Calculated properties

Crystal & Symmetry & Case & Theory & Remark & Result \\
\hline
bixbyite In2O3 & - & mercury substituting for indium, lowest formation energy configuration for each q & r2SCAN meta-GGA & not checked against measurements & transition level above valence band (+1/0) 0.37 eV; pressure coefficient of the transition level's height above the valence band (+1/0) 5 meV/GPa; pressure coefficient of the transition level's depth below the conduction band (+1/0) 29 meV/GPa \\
bare W(110) & - & inhibitor layer of (3-aminopropyl)triethoxysilane (bound by APTES → SiC7H18NO2* + C2H5O*), 1.48 nm² cell, 0.7 molecules per nm² & r2SCAN+rVV10 & - & fraction of the surface covered by the molecules' van der Waals spheres 0.54; diameter of the widest opening 4.8 Å; mean height of the molecules' top atoms above the surface 4.6 Å \\
Ni adatom on Ti(0001) & - & - & transition-state theory on PBEsol & the same calculation in r2SCAN+rVV10 missed its lab check on barriers; the program warned about an electronic state & rate per path of hopping in the easiest direction (25 °C) 2e+09 s⁻¹; rate per path of hopping in the easiest direction (100 °C) 8.7e+09 s⁻¹; rate per path of hopping in the easiest direction (250 °C) 4.7e+10 s⁻¹; rate per path of hopping in the easiest direction (400 °C) 1.2e+11 s⁻¹ \\
[Se(OH)3]+ in aqueous media & - & S = 0 state in trigonal-pyramidal geometry & B3LYP-D4/C-PCM with no outer waters & - & O-H bond length of the most positive H 0.981 Å; zero-point energy 107.8 kJ/mol; harmonic wavenumber of the symmetric stretch of the bonds to Se 724 cm-1; coordination number of Se 3 \\
amorphous indium gallium zinc oxide with an atomic ratio of In:Ga:Zn = 2:1:1 & - & O atom (bonded to 3 In at 2.04 to 2.10 Å), melt-quench model no. 4, without defects & HSE06 on r2SCAN geometries & such values missed their lab check; a learned potential made the glass & quadrupole coupling C_Q of ¹⁷O 4.51 MHz \\
amorphous indium gallium zinc oxide with an atomic ratio of In:Ga:Zn = 1:3:2 & - & O atom (bonded to 1 In, 1 Ga and 1 Zn at 1.83 to 2.08 Å), melt-quench model no. 7, without defects & r2SCAN meta-GGA & such values missed their lab check; a learned potential made the glass & quadrupole coupling C_Q of ¹⁷O 4.98 MHz; field-gradient asymmetry η 0.46 \\
a shorted capacitor of polar (Pca21) HfO2 (001) between W(110) electrodes & - & 8 cation planes thick, bcc W strained to fit the film, abrupt single-domain model, polarization counted from cubic fluorite & PBEsol with a finer k-mesh on r2SCAN+rVV10 geometries & the same calculation in HSE06 missed its lab check & electron barrier (interface that the polarization points away from) 1.68 eV; electron barrier (interface that the polarization points toward) 1.94 eV; hole barrier (interface that the polarization points away from) 2.73 eV; hole barrier (interface that the polarization points toward) 2.47 eV \\
CoTe2 & P-3m1, No. 164 & at the r2SCAN equilibrium geometry & r2SCAN meta-GGA & without dispersion, so weakly bound layers or chains may lie too far apart & product ρλ of resistivity and mean free path (constant mean free path, along a) 12.7 ×10⁻¹⁶ Ω m²; product ρλ of resistivity and mean free path (constant mean free path, along c) 31.6 ×10⁻¹⁶ Ω m²; product ρλ of resistivity and mean free path (constant mean free path, from the conductivity's mean over directions) 15.9 ×10⁻¹⁶ Ω m² \\
melt-quenched amorphous InGaZnO4 (quench rate 270 K/ps) & - & Zn atom (bonded to 5 O; 2.52 Å from the defect) at interstitial H (charge +1; as a hydroxyl; nearest metals Ga at 2.3 Å, Zn at 2.5 Å, Zn at 2.7 Å, In at 2.8 Å and In at 3.5 Å) & LAK on r2SCAN geometries & such values missed their lab check; a learned potential made the glass; includes a lasting rearrangement of the glass & quadrupole coupling C_Q of ⁶⁷Zn 24.4 MHz \\
silanol-terminated SiO2(101) in the α-cristobalite structure, αOH = 4.9 OH/nm² (single silanols only) & - & reaction O-SiH(NMe2)2* + H2O → O-SiH(NMe2)(OH)* + HNMe2 (co-reactant's ligand exchange; following O-H* + SiH(NMe2)3 → O-SiH(NMe2)2* + HNMe2; the grafted Si is bonded to one O of the surface), 1.63 nm² supercell & transition-state theory on ωB97M-V//r2SCAN+rVV10 with a CCSD(T) cluster correction & r2SCAN+rVV10 missed its lab check on barriers; a higher saddle may lie on the way & log10 of the rate constant of crossing the barrier in s⁻¹ (from the adsorbed state, 300 °C) 3.9; log10 of the rate constant of crossing the barrier in s⁻¹ (from the adsorbed state, 400 °C) 5.1 \\
otherwise hydrogen-terminated 4H-SiC(000-1) surface with steps one bilayer high & - & reaction SiCl3CH3(g) → SiCl2CH3* + Cl* (dissociative adsorption; SiCl2CH3 goes to the C atom and Cl to the Si atom) at an atom of a step's edge and a top atom bonded to it (bare Si and bare C), 2.62 nm² supercell & transition-state theory on RPBE//r2SCAN+rVV10 & r2SCAN+rVV10 missed its lab check on barriers & log10 of the rate of crossing the barrier in s⁻¹ (from the gas at 1 Torr, per free site, 1100 °C) -1.9; log10 of the rate of crossing the barrier in s⁻¹ (from the gas at 1 Torr, per free site, 1350 °C) -1.4; log10 of the rate of crossing the barrier in s⁻¹ (from the gas at 1 Torr, per free site, 1600 °C) -1.0 \\
gas-phase reaction GeMe3I → GeMe3 + I & - & - & CCSD(T)//PBE0-D3(BJ) & - & bond dissociation enthalpy at 298 K 309.6 kJ/mol \\
amorphous Al2O3 with 7.2 OH per nm² & - & trimethylamine adsorbed, 1.11 nm² cell, gas at 10 Pa & transition-state theory on ωB97M-V//r2SCAN+rVV10 & not checked against measurements; one patch of a glass that a learned potential made; the slab has a lower form & log10 of the equilibrium fractional coverage by the intact molecule, ignoring reactions (250 °C) -0.3 \\
substitutional Mo–S vacancy complex, with Mo at the W site, in freestanding monolayer 2H-WS2 & - & - & HSE06 hybrid DFT & - & most stable charge with Fermi level in mid gap 0.00 e; highest stable charge 0.00 e; lowest stable charge -1 e \\
isolated neutral Ar–Mn atom pair & - & lowest-energy state found, with respect to the isolated atoms & scalar-relativistic MP2 & not checked against measurements & interaction energy (0.6 Å apart) 522.0 eV; interaction energy (0.7 Å apart) 298.4 eV; interaction energy (0.8 Å apart) 172.5 eV; interaction energy (0.9 Å apart) 106.9 eV; interaction energy (1 Å apart) 71.73 eV; interaction energy (1.1 Å apart) 48.54 eV \\
rutile TiO2 & P4_2/mnm, No. 136 & interstitial boron atom & r2SCAN with HSE06 band edges + a polaron self-interaction correction & a lower state may be missing; such peaks were too low in GaN & emission peak if radiative (hole capture at charge +2) 2.52 eV \\
a free-standing (110) film of 8 cation layers cut from zinc blende (F-43m) GaN & - & indexed on a 4.5 × 4.5 × 4.5 Å cell, bare & r2SCAN+rVV10 & not checked against measurements; the k-mesh can miss a band edge & electron affinity (from the bulk band edge, mean of both faces) 4.06 eV \\
non-crystalline SiCN hydrogenated to 39 at.% H (cell formula Si36N22C28H54) & - & reaction Si-N + CH3OH → Si-OCH3 + H-N of one molecule with one Si-N bond, for one typical Si–N bond of length 1.77 Å, Si bound to 1 N and 3 C, departing N bound to 3 Si, Si–N–Si angles of 113° and 119° to this bond & r2SCAN+rVV10 & barely checked against measurements; the glass is a bond-switching model; probably about 0.2 eV too low, to judge by coupled cluster on molecules & transition-state energy (relative to the free gas and the empty glass) 1.63 eV; activation barrier (from the molecule's lowest state beside the bond) 2.04 eV \\
amorphous indium gallium zinc oxide (In:Ga:Zn = 3:1:2 in atomic ratio) with interstitial oxygen & - & incorporated as peroxide when the defect charge is 0, one O forming bonds of 2.15 and 2.17 Å to In, the other of 2.00 Å to Zn and 2.26 Å to In, Fermi level at the CB minimum, chemical potential set by ½O2 & HISS & a learned potential made the glass; not checked against measurements, and a related check on crystals missed; one site in one model & formation energy (charge 0) 1.19 eV; formation energy (charge -2) -1.59 eV \\
amorphous indium gallium zinc oxide with an atomic ratio of In:Ga:Zn = 1:1:4 & - & Zn atom (bonded to 4 O at 1.89 to 2.19 Å), melt-quench model no. 3, without defects & HSE06 on r2SCAN geometries & such values missed their lab check; a learned potential made the glass; the sign means little, as η is near 1 & quadrupole coupling C_Q of ⁶⁷Zn -16.4 MHz \\
the gas-phase ion-pair formation e⁻ + CpH → C5H5⁺ (SMILES [C]1=CCC=C1) + H⁻ + e⁻ & - & parent molecule: cyclopentadiene & r2SCAN-D4//ωB97X-D3(BJ) & not checked against measurements & thermochemical threshold energy at 0 K 12.27 eV \\
pristine Cu(111) & - & reaction Hf(OiPr)4 → C12H27HfO4* + H* (by C-H scission; Hf(OiPr)4 = tetraisopropoxohafnium) at a full inhibitor layer of acetylacetone (enol) (bound by Hacac → C5H7O2* + ½ H2; 2.7 per nm²), cell footprint 1.48 nm², gas pressure set to 10 Pa & transition-state theory on optB88-vdW//r2SCAN+rVV10 & not checked against measurements; a product has no bond to the surface, and might desorb; an unconfirmed saddle; the inhibitors move aside, over an unknown barrier; with estimated vibrations & log10 of the net rate per site in s⁻¹, ignoring competing reactions (150 °C) -0.7; log10 of the net rate per site in s⁻¹, ignoring competing reactions (250 °C) -1.4; log10 of the net rate per site in s⁻¹, ignoring competing reactions (350 °C) -1.8 \\
F atom transfer from adsorbed SiH2F2 to the Si-terminated NiSi2(111) surface, leaving SiH2F* & - & - & harmonic transition-state theory on rev-vdW-DF2 & this method missed its lab check on barriers & log10 of the forward rate constant in s⁻¹ (200 °C) 2.0; log10 of the forward rate constant in s⁻¹ (300 °C) 3.7; log10 of the forward rate constant in s⁻¹ (400 °C) 4.8; log10 of the backward rate constant in s⁻¹ (300 °C, per site at unit coverages) -0.7; log10 of the reaction probability per collision from the gas (300 °C) -9.8 \\
gaseous TiCl4(CO) & - & name: carbonyltetrachlorotitanium & ωB97X-D3(BJ) & - & largest Cl-Ti-Cl angle 116 degrees \\